compound  system  method  remark  core-level O 1s binding energy (from the Fermi level, calibrated to one measured line) [eV]
clean Rh(111)  O atom (in MoO2; bonded to Mo) of the adsorbed product of the step MoO2Cl* → MoO2* + Cl* (earlier: MoO2Cl2 dissociates at its bond to Cl), coverage 1.01 per nm²  PBEsol ΔSCF on r2SCAN+rVV10 geometries  its lab check passed, but had no case like this; the product may have lower forms  529.16